Calculated properties

Q: What does r²SCAN+rVV10 with HSE06 band edges give for orthorhombic Bi2S3(100) on a monoclinic Bi2In4S9(001) substrate?
A: The valence offset (film less substrate) is -0.0230 eV and the conduction offset (film less substrate) is -0.702 eV.